With DFT (r2SCAN), we obtain for a (010)-oriented Zr2NiCu surface in P2_1/m, no. 11 (t_film = 6.2 Å) a surface energy of 1.98 J/m².

With DFT (PBEsol), we obtain for the (11-20) surface of Nb2Ru in P-3m1 (6.7 Å film) a surface energy of 2.65 J/m².

With DFT (PBEsol), we obtain for a (0001)-oriented La2Pd6Al surface in R-3m, no. 166 (t_film = 17.4 Å) a surface energy of 1.06 J/m².

Calculations on a (110)-oriented Rb2IrO2F4 surface in C2/m, no. 12 (t_film = 10.3 Å) with DFT-LDA (remark: doubtful: it includes the strain energy of another functional's geometry) yield a surface energy of 0.37 J/m².

With DFT (r2SCAN), we obtain for a (001)-oriented NbSn surface in Cmcm, no. 63 (t_film = 17.7 Å) a surface energy of 1.87 J/m².

With DFT-LDA, we obtain for a (010)-oriented ordered Ga0.8Al0.2As0.2Sb0.8 surface in Cm, no. 8 (t_film = 8.5 Å) (remark: doubtful: it includes the strain energy of another functional's geometry) a surface energy of 0.68 J/m².

With DFT (PBEsol), we obtain for a (11-20)-oriented BaIrNiCu surface in R3m, no. 160 (t_film = 4.2 Å) a surface energy of 1.45 J/m².

Calculations on a (010)-oriented Sc6IrAg5 surface in Cmmm, no. 65 (t_film = 7.1 Å) with hybrid DFT (HSE06) (remark: doubtful: it includes the strain energy of another functional's geometry) yield a surface energy of 1.19 J/m².

Calculations on the (001) surface of Ca5Pt2 in C2/c (11.2 Å film) with AM05 (remark: doubtful: it includes the strain energy of another functional's geometry) yield a surface energy of 0.91 J/m².

Calculations on a (110)-oriented Co2PtNi2Al5 surface in P4/mmm, no. 123 (t_film = 4.0 Å) with MACE-MPA-0 (machine-learned potential) yield a surface energy of 1.70 J/m².

With hybrid DFT (HSE06), we obtain for a (110)-oriented AuAg5 surface in P4/mmm, no. 123 (t_film = 4.1 Å) (remark: doubtful: it includes the strain energy of another functional's geometry) a surface energy of 0.88 J/m².

Calculations on a (11-20)-oriented InBiTe2 surface in R3m, no. 160 (t_film = 13.1 Å) with DFT-LDA (remark: doubtful: it includes the strain energy of another functional's geometry) yield a surface energy of 0.39 J/m².

With DFT (PBEsol), we obtain for a (001)-oriented NbRh8 surface in I4/mmm, no. 139 (t_film = 3.8 Å) a surface energy of 2.83 J/m².

With MACE-MPA-0 (machine-learned potential), we obtain for a (100)-oriented CaZn3Ga surface in I4mm, no. 107 (t_film = 6.3 Å) a surface energy of 0.82 J/m².

With DFT (PBEsol), we obtain for the (100) surface of LaIr2Ge2 in P4/nmm (8.5 Å film) a surface energy of 1.46 J/m².

With r2SCAN+D3(BJ)-ATM, we obtain for a (101)-oriented Rh5Zn surface in P4/mmm, no. 123 (t_film = 10.5 Å) a surface energy of 2.58 J/m².

Calculations on a (11-20)-oriented Tl2MnSnCl6 surface in R-3, no. 148 (t_film = 14.8 Å) with DFT (PBEsol) (remark: not the ground state) yield a surface energy of 0.12 J/m².

Calculations on the (101) surface of Mg4NiCu in P4/mcc (8.0 Å film) with DFT (PBEsol) yield a surface energy of 1.10 J/m².

Calculations on a (001)-oriented Pd4Au5 surface in Immm, no. 71 (t_film = 11.9 Å) with DFT-LDA (remark: doubtful: it includes the strain energy of another functional's geometry) yield a surface energy of 2.17 J/m².

With hybrid DFT (HSE06), we obtain for a (110)-oriented Cr8Ru surface in I4/mmm, no. 139 (t_film = 18.1 Å) (remark: doubtful: it includes the strain energy of another functional's geometry) a surface energy of 4.01 J/m².

With DFT (PBEsol), we obtain for the (110) surface of AgZn4 in C2/m (10.5 Å film) a surface energy of 0.94 J/m².

With DFT (PBEsol), we obtain for a (110)-oriented Ga2GeTe surface in I-42d, no. 122 (t_film = 16.8 Å) a surface energy of 0.59 J/m².

With DFT (PBEsol), we obtain for a (101)-oriented Ti3Zn2Ga surface in P4/mmm, no. 123 (t_film = 8.1 Å) a surface energy of 2.18 J/m².

With OFR2, we obtain for the (0001) surface of Pd3AuBi2Sb6 in R-3 (7.4 Å film) (remark: doubtful: it includes the strain energy of another functional's geometry) a surface energy of 0.87 J/m².